crystal  case  functional  d_avg(Bi–host) for the Bi adatom's bonds [Å]  average bond length between Bi in the topmost layer and the host atoms [Å]
clean Si(001)-2×1 whose outermost atomic layer is As  reaction Bi (adatom) + As (top layer) → Bi (top layer) + As (adatom) (incorporation of an adatom), 2.36 nm² cell  r2SCAN+rVV10  2.72  2.71